Calculated properties

V_O–F complex near the a-Al2O3/a-SiO2 interface, depth in a-SiO2 = 1.7 Å, relative to interface 1 by HSE (remark: one site in one model; shallow levels aren't counted; includes a wider rearrangement of the stack) => stable charge with the Fermi level at the VBM of amorphous Al2O3 1 e, stable charge with the Fermi level at the CBM of amorphous Al2O3 -1 e